First-principles data

When an O atom (bonded to 1 In, 1 Ga and 2 Zn; 3.73 Å from the defect) at an O vacancy holding two H (charge +2; as one H on metal and a hydroxyl; the missing O was bonded to 2 In and 1 Zn; nearest metals In at 2.1 Å, Zn at 2.1 Å, In at 2.2 Å, Ga at 2.9 Å and Zn at 3.4 Å) in amorphous InGaZnO4 (cooled at 3 K/ps) is calculated with HSE06 on r²SCAN geometries (remark: such values missed their lab check; a learned potential made the glass), the ¹⁷O NMR quadrupolar coupling parameter C_Q is 3.40 MHz.